Calculated properties

| crystal | case | method | remark | quadrupole coupling C_Q of ¹⁷O [MHz] | field-gradient asymmetry η |
|---|---|---|---|---|---|
| amorphous InGaZnO4 (cooled at 270 K/ps) | O atom (bonded to 1 In and 2 Ga; to 1 In, 2 Ga and 1 Zn without the defect; 2.37 Å from the defect) at interstitial H (charge -1; as a hydroxyl; nearest metals Ga at 2.3 Å, Ga at 2.3 Å, Zn at 2.4 Å, Zn at 2.5 Å and In at 3.2 Å) | r²SCAN | such values missed their lab check; a learned potential made the glass; metals trap two of the electrons, and in HSE06 such forms are almost never as stable as charge +1; includes a lasting rearrangement of the glass | 3.63 | 0.79 |